crystal; system; functional; remark; core-level Cl 2p3/2 binding energy (from the vacuum level of the adsorbate-free surface, calibrated to one measured line) [eV]
amorphous HfO2 with 6.7 F per nm²; Cl atom (bonded to Al) of intact adsorbed AlCl3, coverage 0.84 per nm²; r2SCAN ΔSCF on r2SCAN+rVV10 geometries; "its lab check passed, but had no case like this; one small patch, and a learned potential made the glass; the surface is metastable, as it has a lower form"; 205.61
α-cristobalite SiO2(101) with 4.9 single silanols per nm²; "Cl atom (in Cl3HSW; bonded to W; accepting 2 H bonds from O; one of 3 alike) of the adsorbed product of the step O-WCl4* + H2S → O-WCl3(SH)* + HCl (earlier: WCl5 binds at O-H and loses Cl as HCl), coverage 0.61 per nm²"; HSE06 ΔSCF on r2SCAN+rVV10 geometries; "its lab check passed, but had no case like this; the product may have lower forms"; 205.22